Calculated properties

formula & symmetry & system & functional & density of states within about 0.2 eV of the Fermi energy [states/eV per atom] \\
\hline
NbO6Pb2Sn & No. 123 & pressure: 2.5 GPa & DFT (r2SCAN) & 0.340 \\